According to DFT (PBEsol), the (11-20) surface plane of trigonal Ta3TiC2Sn2 (space group No. 156) (4.8 Å thick film) has a work function of 4.05 eV. According to HSE06 hybrid DFT, the (010) surface of Y3RhPd2In2Sn (space group Amm2) (6.6 Å film) has a work function of 3.21 eV. According to mBEEF, the (100) surface plane of orthorhombic Ca2LaIr (space group No. 62) (7.5 Å thick film) has a work function of 2.68 eV. According to TM, the (110) surface plane of tetragonal ScHfIr2 (space group No. 123) (4.4 Å thick film) has a work function of 4.04 eV. At the vdW-DF-cx level, the (101) surface plane of tetragonal Pt5Zn (space group No. 123) (10.7 Å thick film) shows a work function of 5.23 eV. At the r2SCAN meta-GGA level, the (100) surface plane of tetragonal SrZn2Ge2 (space group No. 129) (4.3 Å thick film) shows a work function of 3.77 eV. At the DFT (PBEsol) level, the (100) surface of Pt3Cu4 (space group I4/mmm) (4.1 Å film) shows a work function of 4.99 eV. At the optB88-vdW level, the (100) surface plane of orthorhombic Y3Cu2 (space group No. 65) (8.9 Å thick film) shows a work function of 2.75 eV.